{"compound": "unsupported w-AlN(0001) film (P6_3mc, 6 cation layers)", "system": "2×2 cell, adsorbates: NH2⁻ (positive face) and H⁺ (negative face), coverage 3 per 33 Å² on each face", "method": "r2SCAN+rVV10", "remark": "not checked against measurements", "mean bond distance from N to its 3 nearest-neighbor cations at the surface the polarization points away from [angstrom]": 1.81, "average Bader charge of N bonded to 3 cations at the negative polar face [e]": -2.36, "average cation–NH bond length for 3-fold coordinated NH on the negative polar surface [angstrom]": 1.90, "avg. Bader partial charge of NH (bound to 3 cations, negative polar surface) [e]": -1.63}
{"compound": "unsupported w-GaN(0001) film (P6_3mc, 10 cation layers)", "system": "2×2 cell, adsorbates: OH⁻ (positive face) and H⁺ (negative face), coverage 3 per 35 Å² on each face", "method": "r2SCAN+rVV10", "remark": "not checked against measurements", "mean bond distance from N to its 3 nearest-neighbor cations at the surface the polarization points away from [angstrom]": 1.88, "average Bader charge of N bonded to 3 cations at the negative polar face [e]": -1.60, "average cation–NH bond length for 3-fold coordinated NH on the negative polar surface [angstrom]": 1.96, "avg. Bader partial charge of NH (bound to 3 cations, negative polar surface) [e]": -1.10}